crystal & space group & system & theory & remark & result \\
\hline
maslovite (BiPtTe) & - & at the r2SCAN equilibrium geometry & LAK + Boltzmann transport with a constant mean free path & the same calculation in r2SCAN missed its lab check; without dispersion, so weakly bound layers or chains may lie too far apart; the mean Hall coefficient's sign depends on the scattering that is assumed & low-field Hall coefficient R0 at T = 295 K 0.076 ×10⁻¹⁰ m³/C \\
D019 Mg3Sn & - & at the r2SCAN equilibrium geometry & r2SCAN + Boltzmann transport with a constant mean free path & this method missed its lab check; a component's sign depends on the scattering that is assumed; the bands' parts of the mean Hall coefficient nearly cancel, so unequal scattering could change even its sign & ordinary Hall coefficient for B ∥ a and ωcτ ≪ 1 at 295 K (RH < 0 for electrons) -2.10 ×10⁻¹⁰ m³/C; low-field ordinary Hall coeff. (295 K, B ∥ c, n-type negative) -0.725 ×10⁻¹⁰ m³/C; ordinary ⟨RH⟩ (295 K, B → 0, orientation average) -1.65 ×10⁻¹⁰ m³/C \\
PtHg2 & P4/mmm & r2SCAN structure & HSE06 + Boltzmann transport with a constant mean free path & the same calculation in r2SCAN missed its lab check; the lattice has imaginary phonons at 295 K in one or more functionals; the mean Hall coefficient's sign depends on the scattering that is assumed & ordinary Hall coefficient for B ∥ a and ωcτ ≪ 1 at 295 K (RH < 0 for electrons) 0.648 ×10⁻¹⁰ m³/C; low-field ordinary Hall coeff. (295 K, B ∥ c, n-type negative) 0.598 ×10⁻¹⁰ m³/C; ordinary ⟨RH⟩ (295 K, B → 0, orientation average) 0.631 ×10⁻¹⁰ m³/C \\
Zr5Ge3 & P63/mcm & r2SCAN structure & r2SCAN + SOC + Boltzmann transport with a constant relaxation time & the same calculation in r2SCAN missed its lab check on Hall coefficients for a constant mean free path & ordinary Hall coefficient for B ∥ a and ωcτ ≪ 1 at 295 K (RH < 0 for electrons) 0.049 ×10⁻¹⁰ m³/C; low-field ordinary Hall coeff. (295 K, B ∥ c, n-type negative) 13.3 ×10⁻¹⁰ m³/C; ordinary ⟨RH⟩ (295 K, B → 0, orientation average) 4.48 ×10⁻¹⁰ m³/C \\
Cu1 Hf4 Si4 & C2/m & r2SCAN-relaxed structure, b < c < a & LAK + Boltzmann transport with a constant relaxation time & the same calculation in r2SCAN missed its lab check on Hall coefficients for a constant mean free path & ordinary ⟨RH⟩ (295 K, B → 0, orientation average) 7.96 ×10⁻¹⁰ m³/C \\
As2 Cu4 K1 & R-3m & at the r2SCAN equilibrium geometry & PBEsol + Boltzmann transport with a constant mean free path & the same calculation in r2SCAN missed its lab check; the mean Hall coefficient's sign depends on the scattering that is assumed; so anisotropic that a polycrystal's value can lie far from the mean; numerically unsure, as it hardly conducts in one direction & ordinary Hall coefficient for B ∥ a and ωcτ ≪ 1 at 295 K (RH < 0 for electrons) 16.6 ×10⁻¹⁰ m³/C; low-field ordinary Hall coeff. (295 K, B ∥ c, n-type negative) 4.36 ×10⁻¹⁰ m³/C; ordinary ⟨RH⟩ (295 K, B → 0, orientation average) 12.5 ×10⁻¹⁰ m³/C \\
Bi1 Pt1 Se1 & P213 & at the r2SCAN equilibrium geometry & PBEsol + Boltzmann transport with a constant relaxation time & the same calculation in r2SCAN missed its lab check on Hall coefficients for a constant mean free path; the mean Hall coefficient's sign depends on the scattering that is assumed & low-field Hall coefficient R0 at T = 295 K -3.72 ×10⁻¹⁰ m³/C \\
Ge2 Sr1 & P-3m1 & at the r2SCAN equilibrium geometry & r2SCAN + SOC + Boltzmann transport with a constant relaxation time & the same calculation in r2SCAN missed its lab check on Hall coefficients for a constant mean free path; the mean Hall coefficient's sign depends on the scattering that is assumed; so anisotropic that a polycrystal's value can lie far from the mean & ordinary Hall coefficient for B ∥ a and ωcτ ≪ 1 at 295 K (RH < 0 for electrons) 94.0 ×10⁻¹⁰ m³/C; low-field ordinary Hall coeff. (295 K, B ∥ c, n-type negative) 46.7 ×10⁻¹⁰ m³/C; ordinary ⟨RH⟩ (295 K, B → 0, orientation average) 78.2 ×10⁻¹⁰ m³/C \\
MnP-type ZrTe & Pnma & r2SCAN structure, axes b < c < a & HSE06 + Boltzmann transport with a constant relaxation time & the same calculation in r2SCAN missed its lab check on Hall coefficients for a constant mean free path & ordinary Hall coefficient for B ∥ a and ωcτ ≪ 1 at 295 K (RH < 0 for electrons) -14.3 ×10⁻¹⁰ m³/C; initial slope dρ_H/dB of the ordinary Hall resistivity for B ∥ b at 295 K (negative if electron-like) 23.3 ×10⁻¹⁰ m³/C; low-field ordinary Hall coeff. (295 K, B ∥ c, n-type negative) -16.2 ×10⁻¹⁰ m³/C; ordinary ⟨RH⟩ (295 K, B → 0, orientation average) -2.42 ×10⁻¹⁰ m³/C \\
BaPdSb2 & Cmcm & r2SCAN structure, axes a < c < b & LAK + Boltzmann transport with a constant mean free path & the same calculation in r2SCAN missed its lab check; without dispersion, so weakly bound layers or chains may lie too far apart; so anisotropic that a polycrystal's value can lie far from the mean & ordinary Hall coefficient for B ∥ a and ωcτ ≪ 1 at 295 K (RH < 0 for electrons) -6.57 ×10⁻¹⁰ m³/C; initial slope dρ_H/dB of the ordinary Hall resistivity for B ∥ b at 295 K (negative if electron-like) 3.29 ×10⁻¹⁰ m³/C; low-field ordinary Hall coeff. (295 K, B ∥ c, n-type negative) 24.2 ×10⁻¹⁰ m³/C; ordinary ⟨RH⟩ (295 K, B → 0, orientation average) 6.97 ×10⁻¹⁰ m³/C \\
Pb3 Si1 Zr5 & P63/mcm & at the r2SCAN equilibrium geometry & PBEsol + Boltzmann transport with a constant relaxation time & the same calculation in r2SCAN missed its lab check on Hall coefficients for a constant mean free path; the mean Hall coefficient's sign depends on the scattering that is assumed & ordinary Hall coefficient for B ∥ a and ωcτ ≪ 1 at 295 K (RH < 0 for electrons) -2.52 ×10⁻¹⁰ m³/C; low-field ordinary Hall coeff. (295 K, B ∥ c, n-type negative) 4.31 ×10⁻¹⁰ m³/C; ordinary ⟨RH⟩ (295 K, B → 0, orientation average) -0.241 ×10⁻¹⁰ m³/C \\
NaTl & Fd-3m & r2SCAN structure & r2SCAN + Boltzmann transport with a constant relaxation time & this method missed its lab check on Hall coefficients for a constant mean free path; the lattice has imaginary phonons at 295 K in one or more functionals & low-field Hall coefficient R0 at T = 295 K -3.21 ×10⁻¹⁰ m³/C \\
Ga1 Mg1 & I41/a & at the r2SCAN equilibrium geometry & HSE06 + Boltzmann transport with a constant mean free path & the same calculation in r2SCAN missed its lab check & ordinary Hall coefficient for B ∥ a and ωcτ ≪ 1 at 295 K (RH < 0 for electrons) 1.45 ×10⁻¹⁰ m³/C; low-field ordinary Hall coeff. (295 K, B ∥ c, n-type negative) 3.10 ×10⁻¹⁰ m³/C; ordinary ⟨RH⟩ (295 K, B → 0, orientation average) 2.00 ×10⁻¹⁰ m³/C \\
Ba1 Si2 & P6/mmm & at the r2SCAN equilibrium geometry & HSE06 + Boltzmann transport with a constant mean free path & the same calculation in r2SCAN missed its lab check; the lattice has imaginary phonons at 295 K in one or more functionals; so anisotropic that a polycrystal's value can lie far from the mean & ordinary Hall coefficient for B ∥ a and ωcτ ≪ 1 at 295 K (RH < 0 for electrons) 0.092 ×10⁻¹⁰ m³/C; low-field ordinary Hall coeff. (295 K, B ∥ c, n-type negative) -1.69 ×10⁻¹⁰ m³/C; ordinary ⟨RH⟩ (295 K, B → 0, orientation average) -0.501 ×10⁻¹⁰ m³/C \\
Bi1 Pd1 Se1 & P213 & at the r2SCAN equilibrium geometry & r2SCAN + SOC + Boltzmann transport with a constant mean free path & the same calculation in r2SCAN missed its lab check; the mean Hall coefficient's sign depends on the scattering that is assumed & low-field Hall coefficient R0 at T = 295 K 5.92 ×10⁻¹⁰ m³/C \\
Ba3 Sn5 & Cmcm & at the r2SCAN equilibrium geometry, lattice constants ordered b < a < c & r2SCAN + Boltzmann transport with a constant mean free path & this method missed its lab check; the bands' parts of the mean Hall coefficient nearly cancel, so unequal scattering could change even its sign & ordinary Hall coefficient for B ∥ a and ωcτ ≪ 1 at 295 K (RH < 0 for electrons) 3.59 ×10⁻¹⁰ m³/C; initial slope dρ_H/dB of the ordinary Hall resistivity for B ∥ b at 295 K (negative if electron-like) 8.81 ×10⁻¹⁰ m³/C; low-field ordinary Hall coeff. (295 K, B ∥ c, n-type negative) -2.13 ×10⁻¹⁰ m³/C; ordinary ⟨RH⟩ (295 K, B → 0, orientation average) 3.43 ×10⁻¹⁰ m³/C \\
I1 La2 Ni2 & P-6m2 & at the r2SCAN equilibrium geometry & r2SCAN + SOC + Boltzmann transport with a constant mean free path & the same calculation in r2SCAN missed its lab check; without dispersion, so weakly bound layers or chains may lie too far apart; the mean Hall coefficient's sign depends on the scattering that is assumed; so anisotropic that a polycrystal's value can lie far from the mean & ordinary Hall coefficient for B ∥ a and ωcτ ≪ 1 at 295 K (RH < 0 for electrons) -4.01 ×10⁻¹⁰ m³/C; low-field ordinary Hall coeff. (295 K, B ∥ c, n-type negative) 4.68 ×10⁻¹⁰ m³/C; ordinary ⟨RH⟩ (295 K, B → 0, orientation average) -1.11 ×10⁻¹⁰ m³/C \\
Ba1 Ir2 P2 & I4/mmm & at the r2SCAN equilibrium geometry & r2SCAN + Boltzmann transport with a constant mean free path & this method missed its lab check; a component's sign depends on the scattering that is assumed & ordinary Hall coefficient for B ∥ a and ωcτ ≪ 1 at 295 K (RH < 0 for electrons) -0.896 ×10⁻¹⁰ m³/C; low-field ordinary Hall coeff. (295 K, B ∥ c, n-type negative) 0.468 ×10⁻¹⁰ m³/C; ordinary ⟨RH⟩ (295 K, B → 0, orientation average) -0.441 ×10⁻¹⁰ m³/C \\
LuNi4P2 & P42/mnm & r2SCAN structure & HSE06 + Boltzmann transport with a constant relaxation time & the same calculation in r2SCAN missed its lab check on Hall coefficients for a constant mean free path & ordinary Hall coefficient for B ∥ a and ωcτ ≪ 1 at 295 K (RH < 0 for electrons) 4.01 ×10⁻¹⁰ m³/C; low-field ordinary Hall coeff. (295 K, B ∥ c, n-type negative) 9.09 ×10⁻¹⁰ m³/C; ordinary ⟨RH⟩ (295 K, B → 0, orientation average) 5.70 ×10⁻¹⁰ m³/C \\
MoSi2-type Ti2Pd & I4/mmm & r2SCAN structure & r2SCAN + Boltzmann transport with a constant relaxation time & this method missed its lab check on Hall coefficients for a constant mean free path & ordinary Hall coefficient for B ∥ a and ωcτ ≪ 1 at 295 K (RH < 0 for electrons) 0.681 ×10⁻¹⁰ m³/C; low-field ordinary Hall coeff. (295 K, B ∥ c, n-type negative) -0.726 ×10⁻¹⁰ m³/C; ordinary ⟨RH⟩ (295 K, B → 0, orientation average) 0.212 ×10⁻¹⁰ m³/C \\
Ag2 Sc1 & I4/mmm & at the r2SCAN equilibrium geometry & PBEsol + Boltzmann transport with a constant mean free path & the same calculation in r2SCAN missed its lab check; the mean Hall coefficient's sign depends on the scattering that is assumed & ordinary Hall coefficient for B ∥ a and ωcτ ≪ 1 at 295 K (RH < 0 for electrons) -1.58 ×10⁻¹⁰ m³/C; low-field ordinary Hall coeff. (295 K, B ∥ c, n-type negative) 3.11 ×10⁻¹⁰ m³/C; ordinary ⟨RH⟩ (295 K, B → 0, orientation average) -0.017 ×10⁻¹⁰ m³/C \\
C2 Cl5 La4 & Immm & relaxed using the r2SCAN functional, a the shortest axis and c the longest & LAK + Boltzmann transport with a constant mean free path & the same calculation in r2SCAN missed its lab check; without dispersion, so weakly bound layers or chains may lie too far apart; a component's sign depends on the scattering that is assumed; may not be converged; so anisotropic that a polycrystal's value can lie far from the mean; numerically unsure, as it hardly conducts in one direction & ordinary Hall coefficient for B ∥ a and ωcτ ≪ 1 at 295 K (RH < 0 for electrons) 3.68 ×10⁻¹⁰ m³/C; initial slope dρ_H/dB of the ordinary Hall resistivity for B ∥ b at 295 K (negative if electron-like) -24.0 ×10⁻¹⁰ m³/C; low-field ordinary Hall coeff. (295 K, B ∥ c, n-type negative) -9.09 ×10⁻¹⁰ m³/C; ordinary ⟨RH⟩ (295 K, B → 0, orientation average) -9.80 ×10⁻¹⁰ m³/C \\
Rh2Ga9 & P21/c & r2SCAN structure, axes b < a < c & HSE06 + Boltzmann transport with a constant mean free path & the same calculation in r2SCAN missed its lab check & ordinary ⟨RH⟩ (295 K, B → 0, orientation average) 2.05 ×10⁻¹⁰ m³/C \\
Pd1 Si1 Y1 & Pmmn & r2SCAN cell and atomic positions, with b > c > a & r2SCAN + SOC + Boltzmann transport with a constant relaxation time & the same calculation in r2SCAN missed its lab check on Hall coefficients for a constant mean free path; a component's sign depends on the scattering that is assumed; so anisotropic that a polycrystal's value can lie far from the mean & ordinary Hall coefficient for B ∥ a and ωcτ ≪ 1 at 295 K (RH < 0 for electrons) 4.25 ×10⁻¹⁰ m³/C; initial slope dρ_H/dB of the ordinary Hall resistivity for B ∥ b at 295 K (negative if electron-like) 13.9 ×10⁻¹⁰ m³/C; low-field ordinary Hall coeff. (295 K, B ∥ c, n-type negative) 3.64 ×10⁻¹⁰ m³/C; ordinary ⟨RH⟩ (295 K, B → 0, orientation average) 7.27 ×10⁻¹⁰ m³/C \\
C1 Ge3 Y5 & P63/mcm & at the r2SCAN equilibrium geometry & r2SCAN + SOC + Boltzmann transport with a constant relaxation time & the same calculation in r2SCAN missed its lab check on Hall coefficients for a constant mean free path; so anisotropic that a polycrystal's value can lie far from the mean & ordinary Hall coefficient for B ∥ a and ωcτ ≪ 1 at 295 K (RH < 0 for electrons) 7.55 ×10⁻¹⁰ m³/C; low-field ordinary Hall coeff. (295 K, B ∥ c, n-type negative) -54.9 ×10⁻¹⁰ m³/C; ordinary ⟨RH⟩ (295 K, B → 0, orientation average) -13.3 ×10⁻¹⁰ m³/C \\
Bi1 Zr1 & Cmcm & relaxed using the r2SCAN functional, a the shortest axis and c the longest & PBEsol + Boltzmann transport with a constant mean free path & the same calculation in r2SCAN missed its lab check & ordinary Hall coefficient for B ∥ a and ωcτ ≪ 1 at 295 K (RH < 0 for electrons) -0.891 ×10⁻¹⁰ m³/C; initial slope dρ_H/dB of the ordinary Hall resistivity for B ∥ b at 295 K (negative if electron-like) 7.12 ×10⁻¹⁰ m³/C; low-field ordinary Hall coeff. (295 K, B ∥ c, n-type negative) 8.24 ×10⁻¹⁰ m³/C; ordinary ⟨RH⟩ (295 K, B → 0, orientation average) 4.82 ×10⁻¹⁰ m³/C \\
anti-ThCr2Si2-type La2BiO2 & - & at the r2SCAN equilibrium geometry & PBEsol + Boltzmann transport with a constant mean free path & the same calculation in r2SCAN missed its lab check; so anisotropic that a polycrystal's value can lie far from the mean; numerically unsure, as it hardly conducts in one direction & ordinary Hall coefficient for B ∥ a and ωcτ ≪ 1 at 295 K (RH < 0 for electrons) 5.56 ×10⁻¹⁰ m³/C; low-field ordinary Hall coeff. (295 K, B ∥ c, n-type negative) -0.007 ×10⁻¹⁰ m³/C; ordinary ⟨RH⟩ (295 K, B → 0, orientation average) 3.70 ×10⁻¹⁰ m³/C \\
Ge2 Ru2 Y1 & I4/mmm & at the r2SCAN equilibrium geometry & LAK + Boltzmann transport with a constant relaxation time & the same calculation in r2SCAN missed its lab check on Hall coefficients for a constant mean free path & ordinary Hall coefficient for B ∥ a and ωcτ ≪ 1 at 295 K (RH < 0 for electrons) 3.07 ×10⁻¹⁰ m³/C; low-field ordinary Hall coeff. (295 K, B ∥ c, n-type negative) 0.621 ×10⁻¹⁰ m³/C; ordinary ⟨RH⟩ (295 K, B → 0, orientation average) 2.26 ×10⁻¹⁰ m³/C \\
Ge1 Pt1 Zr1 & Pnma & at the r2SCAN equilibrium geometry, lattice constants ordered b < a < c & LAK + Boltzmann transport with a constant mean free path & the same calculation in r2SCAN missed its lab check; its Fermi surface is small, so slight doping could change this greatly & ordinary Hall coefficient for B ∥ a and ωcτ ≪ 1 at 295 K (RH < 0 for electrons) -229 ×10⁻¹⁰ m³/C; initial slope dρ_H/dB of the ordinary Hall resistivity for B ∥ b at 295 K (negative if electron-like) 49.3 ×10⁻¹⁰ m³/C; low-field ordinary Hall coeff. (295 K, B ∥ c, n-type negative) 116 ×10⁻¹⁰ m³/C; ordinary ⟨RH⟩ (295 K, B → 0, orientation average) -21.2 ×10⁻¹⁰ m³/C \\
AgMo6S8 & R-3 & r2SCAN structure & r2SCAN + SOC + Boltzmann transport with a constant mean free path & the same calculation in r2SCAN missed its lab check & ordinary Hall coefficient for B ∥ a and ωcτ ≪ 1 at 295 K (RH < 0 for electrons) -0.713 ×10⁻¹⁰ m³/C; low-field ordinary Hall coeff. (295 K, B ∥ c, n-type negative) -0.888 ×10⁻¹⁰ m³/C; ordinary ⟨RH⟩ (295 K, B → 0, orientation average) -0.771 ×10⁻¹⁰ m³/C \\
D023-ZrGa3 & I4/mmm & r2SCAN structure & LAK + Boltzmann transport with a constant mean free path & the same calculation in r2SCAN missed its lab check; so anisotropic that a polycrystal's value can lie far from the mean & ordinary Hall coefficient for B ∥ a and ωcτ ≪ 1 at 295 K (RH < 0 for electrons) -0.867 ×10⁻¹⁰ m³/C; low-field ordinary Hall coeff. (295 K, B ∥ c, n-type negative) -0.452 ×10⁻¹⁰ m³/C; ordinary ⟨RH⟩ (295 K, B → 0, orientation average) -0.729 ×10⁻¹⁰ m³/C \\
Nb3 Si2 & P4/mbm & at the r2SCAN equilibrium geometry & r2SCAN + Boltzmann transport with a constant mean free path & this method missed its lab check & ordinary Hall coefficient for B ∥ a and ωcτ ≪ 1 at 295 K (RH < 0 for electrons) -1.59 ×10⁻¹⁰ m³/C; low-field ordinary Hall coeff. (295 K, B ∥ c, n-type negative) -3.78 ×10⁻¹⁰ m³/C; ordinary ⟨RH⟩ (295 K, B → 0, orientation average) -2.32 ×10⁻¹⁰ m³/C \\